Calculated properties

DFT (r2SCAN) gives BC8 C (-1.2% biaxial strain in the (110) plane) a mean electron mass of 0.41 electron masses. Experiment gives unstrained C (diamond, Fd-3m) an electron mass of 0.386 m_e (single crystal, conductivity, time-resolved cyclotron resonance).

PBEsol+D3(BJ) predicts that the zinc indium aluminum oxide Zn2InAl3O8 in Cm, No. 8 (+2% uniaxial strain along [100]) has a mean electron mass of 0.29 electron masses.

DFT-PBE gives Pb2HfTiO6 in P4mm (remark: doubtful) a mean electron mass of 0.87 electron masses.

DFT (LDA) gives the tantalum oxide Ta2O5 in Pmm2, No. 25 (-1.6% biaxial strain in the (001) plane) a mean electron mass of 0.57 electron masses.

rSCAN predicts that the barium scandium tantalum oxide Ba2ScTaO6 in Pmm2, No. 25 (+3% uniaxial strain along [100], other dimensions held) has a mean electron mass of 0.61 electron masses.

DFT-PBE gives LiSbTi2S6 in R3, No. 146 (remark: doubtful: the k-points may have missed a band edge, or a crossing of bands) a mean electron mass of 1.09 electron masses.

PBE+D3 predicts that AlB3N4 in Imm2, No. 44 (at 3 GPa) (remark: doubtful) has a mean electron mass of 0.80 electron masses.

DFT-PBEsol gives baddeleyite-type TiO2 in P21/c (-1.5% biaxial strain in the (010) plane, other dimensions held) a mean electron mass of 1.47 electron masses. As measured, unstrained TiO2 (anatase, I41/amd) has an electron mass of 1 m_e (single crystal).